First-principles data

[r²SCAN+rVV10] Pt(MeCp)Me3 adsorbed on amorphous Si3N4 with 4.3 NH2 and 4.3 NH per nm², coverage 0.86 per nm², intact (remark: one small patch, and a learned potential made the glass; the surface is metastable, as it has a lower form): Bader charge on the adsorbate (net, positive for electron loss) = -0.03 e, vacuum energy level shift on adsorption = 0.28 eV
[scalar-relativistic Hartree-Fock] free pair of neutral antimony and tantalum atoms, lowest electronic state found, relative to the separate atoms (remark: not checked against measurements; lacks spin-orbit coupling, which matters here): interaction energy ΔE_int at 1.8 Å = 12.10 eV, interaction energy ΔE_int at 2 Å = 4.670 eV, interaction energy ΔE_int at 2.2 Å = 1.269 eV, interaction energy ΔE_int at 2.4 Å = -0.201 eV
[CCSD(T)//ωB97X-D3(BJ)] gas-phase dissociation PCl2(SMe) → PCl(SMe) + Cl (remark: not checked against measurements): D_0 = 3.27 eV
[DFT-LDA] zinc blende Ga0.75Sc0.25N with Y on 4.17% of the cation sites, stress-free, one quasi-random Ga34Sc12Y2N48 cell (remark: not checked against measurements): a-axis lattice constant = 4.574 Å
[r²SCAN on HSE06 geometries] α-quartz SiO₂ (space group P3₂21), As at the Si position next to Ge at the Si position (As_Si–Ge_Si), charge 0, spin 1/2, about C1 symmetry, nucleus: O with 2 Si at 1.60 Å, 4.22 Å from the atom with the most spin (remark: this charge is never the stable one): ¹⁷O quadrupole coupling constant = -4.79 MHz, net spin within the atom's Voronoi cell = 0.013 electrons
[r2SCAN meta-GGA] amorphous InGaZnO₄ quenched at 270 K/ps, O atom (bonded to 1 In, 2 Ga and 1 Zn; 2.73 Å from the defect) at an O vacancy (charge 0; the missing O was bonded to 2 In, 1 Ga and 1 Zn; nearest metals Zn at 1.8 Å, In at 1.9 Å, In at 2.7 Å, Ga at 3.3 Å and Ga at 3.5 Å) (remark: such values missed their lab check; a learned potential made the glass; includes a lasting rearrangement of the glass): nuclear quadrupole coupling constant C_Q of ¹⁷O = 2.53 MHz, asymmetry η_Q of the quadrupole coupling tensor = 0.25
[PBE0-D3(BJ)//ωB97X-D3(BJ)] the gas-phase dissociative electron attachment e⁻ + SiHF2 → SiHF + F⁻ (remark: not checked against measurements): thermochemical threshold at 0 K = 2.01 eV
[harmonic transition-state theory on rev-vdW-DF2] Si₃H₈* + I* -> SiH₃SiH₂SiH₂* + HI* step on the Si-terminated Mo₃Si(110) slab (remark: this method missed its lab check on barriers; an adsorbate has partly split): log10 of the site-normalized backward rate constant in s⁻¹ at unit coverages, 300 °C = 10.0
[HSE06 hybrid DFT] Ni_ad on free-standing ML 2H-MoSe₂ (remark: a hybrid suits the metal reservoir poorly; not checked against measurements): defect formation energy in the neutral charge state, with the Ni chemical potential set by fcc Ni = 1.83 eV
[r²SCAN ΔSCF on r²SCAN+rVV10 geometries] uncovered (0001) face of ruthenium, Mo atom (bonded to 5 C, and to 4 Ru of the surface) of intact adsorbed Mo(C6H6)2, coverage 0.99 per nm² (remark: its lab check passed, but had no case like this; partly dissociated, with a bond stretched by over 18%; its calibration, in a metal, may not carry over; at best metastable, as a reacted form is lower; less sure for a transition metal in a compound): Mo 3d5/2 core-level binding energy relative to E_F (calibrated against one experimental peak) = 227.80 eV
[HSE06 (partly with r²SCAN force constants) + T-matrix and Boltzmann transport] AlSb (space group F-43m), vacancy on Al's site, charge -3, no free-carrier scattering, 1e20 defects/cm³ (remark: the same calculation in r2SCAN missed its lab check on dopants that give free carriers; the defect's scattering is probably a little low; the change in the bonds probably reaches beyond the atoms calculated; from a small supercell, whose images affect the defect strongly; a lower structure may have been missed; this charge state may not be the stable one): mean defect-induced phonon scattering rate at 0.5 THz = 0.20 ns⁻¹, mean defect-induced phonon scattering rate at 1 THz = 4.5 ns⁻¹, mean defect-induced phonon scattering rate at 1.5 THz = 47 ns⁻¹, mean defect-induced phonon scattering rate at 2 THz = 91 ns⁻¹, mean defect-induced phonon scattering rate at 3 THz = 73 ns⁻¹
[r2SCAN meta-GGA] wurtzite BeO (space group P63mc), interstitial Zn (remark: the guest may have taken a host atom's site): d_min(Zn–O), q = +2 = 1.81 Å, d_min(Zn–O), q = +1 = 1.86 Å
[rev-vdW-DF2] Rh(CH3C(O)CHC(CH2)O)(C2H4)2 adsorbed on Rh(111) precovered with 23.5 B per nm², 1.57 nm² cell (remark: this method missed its lab check on clean surfaces; the surface itself rearranges; the layer rearranges into a lower form than its reference; the search may have missed a lower arrangement of the layer): formation energy ΔE_f with respect to solid rhodium and gaseous CH₄, H₂O and H₂ = 6.59 eV
[r²SCAN+rVV10] a free-standing (001) film of 6 cation layers cut from polar orthorhombic (Pca21) Hf0.5Zr0.5O2, polar axis c, Hf and Zr in alternate planes, at +1.5% biaxial strain, bare, faces named by its polarization as cut (remark: not checked against measurements; the film left that phase as it relaxed, and what it became depends on the search): d_1,2 (cation layers numbered from the P+ surface) = 2.226 Å, d_2,3 (cation layers numbered from the P+ surface) = 2.812 Å, d_3,4 (cation layers numbered from the P+ surface) = 2.268 Å, d_4,5 (cation layers numbered from the P+ surface) = 2.812 Å, d_5,6 (cation layers numbered from the P+ surface) = 2.225 Å
[scalar-relativistic PBE0] an isolated pair of neutral Al and Zr atoms, lowest electronic state found, classical scattering by the repulsive part of the potential, by centre-of-mass energy (remark: not checked against measurements): transport cross-section σ_tr at E = 100 eV = 3.83 Å², transport cross-section σ_tr at E = 300 eV = 2.17 Å², transport cross-section σ_tr at E = 1000 eV = 1.04 Å², transport cross-section σ_tr at E = 3000 eV = 0.487 Å²
[RPBE//rev-vdW-DF2] adsorbed MoF on Mo(321) (remark: the same calculation in rev-vdW-DF2 missed its lab check): formation energy referenced to solid Mo and gas-phase HF and H₂ = -1.08 eV
[r2SCAN meta-GGA] C replacing Si at the coincidence-lattice interface between Ru(0001) and Si-terminated CoSi₂(111), substituting for Si 2.5 Å from the interface plane, one solute atom per 0.86 nm², matched at 7:13 surface cells, rotated by 5.2°, Ru strained by 2% and 2% (remark: not checked against measurements; an idealized interface, with no sites tried inside the Ru): solute segregation energy, referenced to a substitutional site in bulk CoSi₂ (negative values favour segregation) = -0.90 eV
[HSE06 (partly with r²SCAN force constants) + T-matrix and Boltzmann transport] 4H-SiC, Cu interstitial (Cuᵢ), 4H polytype, charge +1, no free-carrier scattering, 1e20 defects/cm³ (remark: the same calculation in r2SCAN missed its lab check on dopants that give free carriers; the defect's scattering is probably a little low; from a small supercell, whose images affect the defect strongly): phonon thermal conductivity normal to the c-axis at 300 K = 201 W/mK, phonon thermal conductivity parallel to the c-axis at T = 300 K = 173 W/mK
[r²SCAN+rVV10] butanal adsorbed on bare Co(0001), coverage 1.19 per nm², intact (remark: this method missed its lab check): adsorption energy, negative when adsorption is favourable = -1.35 eV
[PBEsol on r²SCAN+rVV10 geometries] freestanding (112)-oriented tetragonal HfO₂ (P42/nmc) thin film with a thickness of 8 cation layers, indexed on a 3.6 × 3.6 × 5.2 Å cell, with 2 H2O taken up on each face per 36 Å² cell (remark: not checked against measurements; it may have no barrier to the lower form; only metastable): excess energy over the bulk monoclinic (P21/c) polymorph and free H₂O molecules at 0 K = 186.7 meV per cation
[harmonic transition-state theory on r²SCAN+rVV10//rev-vdW-DF2] elementary step CHCHCHCHC* + O* → CCHCHCHC* + OH* on Ir(111) (remark: the same calculation in rev-vdW-DF2 missed its lab check on barriers; a much lower path may exist): log10 of the forward rate constant in s⁻¹ at 200 °C, per site at unit coverages = -2.7, log10 of the forward rate constant in s⁻¹ at 300 °C, per site at unit coverages = 0.1, log10 of the forward rate constant in s⁻¹ at 400 °C, per site at unit coverages = 2.1, log10 of the site-normalized backward rate constant in s⁻¹ at unit coverages, 300 °C = -0.5
[r2SCAN meta-GGA] TiSi (space group Pnma), V_Si–B complex, B next to 2 Si and 7 Ti: B LVM energy (lowest of 3 modes, fixed host) = 48 meV, B vibrational energy ħω (middle of three modes, frozen host lattice) = 48 meV, highest B vibrational frequency ħω in the rigid-lattice approximation = 55 meV
[rev-vdW-DF2 on r²SCAN+rVV10 geometries] Si₄₂C₁₀O₆₄ model of amorphous silicon oxycarbide containing 9 at.% carbon and no hydrogen, reaction Si-C + H2 → Si-H + H-C of one molecule with one Si-C bond, mean over 3 typical bonds (remark: the same calculation in r2SCAN+rVV10 missed its lab check on reaction energies; the glass is a bond-switching model): reaction energy ΔE referenced to the isolated molecule and the bare glass, negative if favorable = 1.21 eV
[r²SCAN-D4//ωB97X-D3(BJ)] gaseous RhH, name: rhodium monohydride (remark: not checked against measurements): vertical IP = 8.70 eV, IP_ad = 8.69 eV, vertical electron affinity (VEA) = 0.91 eV, adiabatic electron affinity (AEA) = 0.91 eV, vertical electron detachment energy of the anion = 0.91 eV